Compound & Case & Functional & Remark & Result \\
\hline
dissociation of adsorbed CH$_3$NHC into adsorbed CH$_2$NHC and an adsorbed H atom on Ni-terminated δ-Ni$_2$Si(100) (axes b < a < c) & - & rev-vdW-DF2 & not checked against measurements & ΔE$_r$ (each adsorbed species calculated separately) 0.58 eV \\
hydrogenated amorphous silicon carbon nitride (SiCN:H) with 39 at.% H (model composition Si$_{36}$N$_{22}$C$_{28}$H$_{54}$) & reaction Si-CH3 + HBr → Si-Br + CH4 of one molecule with one Si-CH3 bond, for a single bond of 1.86 Å chosen as representative, the attacked Si having 2 N and 2 C nearest neighbours and the leaving C having 3 H and 1 Si at 110°, 111° and 112° to the bond, molecule adjacent prior to reaction & r2SCAN+rVV10 & the glass is a bond-switching model & Bader charge on the attacked Si atom 2.96 e; partial charge (Bader) on the leaving C -0.72 e; atoms-in-molecules (AIM) net charge of the molecule's bromine -0.17 e; net Bader charge on the transferring H 0.16 e \\